When Mg2Fe3Sn (R-3m) is calculated with DFT-r2SCAN, the Fe-3d N(EF) per eV per Fe atom is 0.88, the Sn-5s N(EF) per eV per Sn atom is 0.043 and the Sn-5p N(EF) per eV per Sn atom is 0.18.
We ran DFT-r2SCAN on GdNi2SiH (Cmcm) and found that its Gd-5d N(EF) per eV per Gd atom is 0.40, its Gd-4f N(EF) per eV per Gd atom is 0.025, its Ni-3d N(EF) per eV per Ni atom is 0.33, its Si-3p N(EF) per eV per Si atom is 0.32 and its H-1s N(EF) per eV per H atom is 0.021.
We ran r²SCAN+rVV10 on AgTeSe4 (P2/c) and found that its Ag-4d N(EF) per eV per Ag atom is 0.14, its Te-5s N(EF) per eV per Te atom is 0.032, its Te-5p N(EF) per eV per Te atom is 0.45 and its Se-4p N(EF) per eV per Se atom is 0.35.
When Y4Ni3FeO12 (P-1) is calculated with r²SCAN+U, the Y-4d N(EF) per eV per Y atom is 0.015, the Ni-3d N(EF) per eV per Ni atom is 0.17, the Fe-3d N(EF) per eV per Fe atom is 0.16 and the O-2p N(EF) per eV per O atom is 0.14.
When CaYMg (P4/nmm) is calculated with DFT-r2SCAN, the Ca-3d N(EF) per eV per Ca atom is 0.73 and the Y-4d N(EF) per eV per Y atom is 1.18.
When Hf2Rh5GaB2 (P4/mbm) is calculated with DFT-r2SCAN, the Hf-5d N(EF) per eV per Hf atom is 0.60, the Rh-4d N(EF) per eV per Rh atom is 0.36, the Ga-4s N(EF) per eV per Ga atom is 0.042, the Ga-4p N(EF) per eV per Ga atom is 0.14 and the B-2p N(EF) per eV per B atom is 0.15.
When Y2Pd6Si (R-3m) is calculated with DFT-r2SCAN, the Y-4d N(EF) per eV per Y atom is 0.42, the Pd-4d N(EF) per eV per Pd atom is 0.12 and the Si-3p N(EF) per eV per Si atom is 0.34.
When YBiS (P4/nmm) is calculated with r²SCAN+rVV10, the Y-4d N(EF) per eV per Y atom is 0.14, the Bi-6s N(EF) per eV per Bi atom is 0.046, the Bi-6p N(EF) per eV per Bi atom is 0.64 and the S-3p N(EF) per eV per S atom is 0.035.
We ran DFT-r2SCAN on BaAg2 (I4_1/amd) and found that its Ba-5d N(EF) per eV per Ba atom is 0.73 and its Ag-4d N(EF) per eV per Ag atom is 0.028.
We ran DFT-r2SCAN on CaIrGa6 (P4/mmm) and found that its Ca-3d N(EF) per eV per Ca atom is 0.23, its Ir-5d N(EF) per eV per Ir atom is 0.33, its Ga-4s N(EF) per eV per Ga atom is 0.037 and its Ga-4p N(EF) per eV per Ga atom is 0.25.
When TiAg4Zn5 (P4/mmm) is calculated with DFT-r2SCAN, the Ti-3d N(EF) per eV per Ti atom is 0.89, the Ag-4d N(EF) per eV per Ag atom is 0.035 and the Zn-3d N(EF) per eV per Zn atom is 0.006.
When Sr2Ag3AuZn4 (P-4m2) is calculated with DFT-r2SCAN, the Sr-4d N(EF) per eV per Sr atom is 0.67, the Ag-4d N(EF) per eV per Ag atom is 0.037, the Au-5d N(EF) per eV per Au atom is 0.066 and the Zn-3d N(EF) per eV per Zn atom is 0.005.
We ran DFT-r2SCAN on NiGe (P63/mmc) and found that its Ni-3d N(EF) per eV per Ni atom is 0.46, its Ge-4s N(EF) per eV per Ge atom is 0.048 and its Ge-4p N(EF) per eV per Ge atom is 0.34.
We ran DFT-r2SCAN on NbNi12Sb3 (P4/mmm) and found that its Nb-4d N(EF) per eV per Nb atom is 0.54, its Ni-3d N(EF) per eV per Ni atom is 0.62, its Sb-5s N(EF) per eV per Sb atom is 0.024 and its Sb-5p N(EF) per eV per Sb atom is 0.49.
When Sc5InAl4 (P4/mmm) is calculated with DFT-r2SCAN, the Sc-3d N(EF) per eV per Sc atom is 0.59, the In-5s N(EF) per eV per In atom is 0.038, the In-5p N(EF) per eV per In atom is 0.11 and the Al-3p N(EF) per eV per Al atom is 0.095.
We ran DFT-r2SCAN on Ag4ZnGa4 (I4/mmm) and found that its Ag-4d N(EF) per eV per Ag atom is 0.054, its Zn-3d N(EF) per eV per Zn atom is 0.006, its Ga-4s N(EF) per eV per Ga atom is 0.11 and its Ga-4p N(EF) per eV per Ga atom is 0.28.
When Am2O2(SO4) (C2/c) is calculated with DFT-r2SCAN, the Am-6d N(EF) per eV per Am atom is 0.021, the Am-5f N(EF) per eV per Am atom is 0.47, the S-3p N(EF) per eV per S atom is 0.002 and the O-2p N(EF) per eV per O atom is 0.019.
When K4AgPu3S8 (C2/m) is calculated with r²SCAN+rVV10, the Ag-4d N(EF) per eV per Ag atom is 0.083, the Pu-6d N(EF) per eV per Pu atom is 0.078, the Pu-5f N(EF) per eV per Pu atom is 2.32 and the S-3p N(EF) per eV per S atom is 0.064.
We ran DFT-r2SCAN on Sr4Ir2Ga3 (C2/m) and found that its Sr-4d N(EF) per eV per Sr atom is 0.46, its Ir-5d N(EF) per eV per Ir atom is 0.39, its Ga-4s N(EF) per eV per Ga atom is 0.035 and its Ga-4p N(EF) per eV per Ga atom is 0.42.
We ran DFT-r2SCAN on BaFe3As3 (P2_1/m) and found that its Ba-5d N(EF) per eV per Ba atom is 0.17, its Fe-3d N(EF) per eV per Fe atom is 0.25, its As-4s N(EF) per eV per As atom is 0.007 and its As-4p N(EF) per eV per As atom is 0.24.
When Co7Pt3 (C2/m) is calculated with DFT-r2SCAN, the Co-3d N(EF) per eV per Co atom is 0.74 and the Pt-5d N(EF) per eV per Pt atom is 0.30.
We ran DFT-r2SCAN on Ti2MoIn (P4/mmm) and found that its Ti-3d N(EF) per eV per Ti atom is 0.85, its Mo-4d N(EF) per eV per Mo atom is 0.45, its In-5s N(EF) per eV per In atom is 0.009 and its In-5p N(EF) per eV per In atom is 0.30.
When TaPt9Ga2 (P4/mmm) is calculated with DFT-r2SCAN, the Ta-5d N(EF) per eV per Ta atom is 0.095, the Pt-5d N(EF) per eV per Pt atom is 0.47, the Ga-4s N(EF) per eV per Ga atom is 0.037 and the Ga-4p N(EF) per eV per Ga atom is 0.089.
We ran DFT-r2SCAN on ScNi2Al4 (Pnma) and found that its Sc-3d N(EF) per eV per Sc atom is 0.69, its Ni-3d N(EF) per eV per Ni atom is 0.30 and its Al-3p N(EF) per eV per Al atom is 0.26.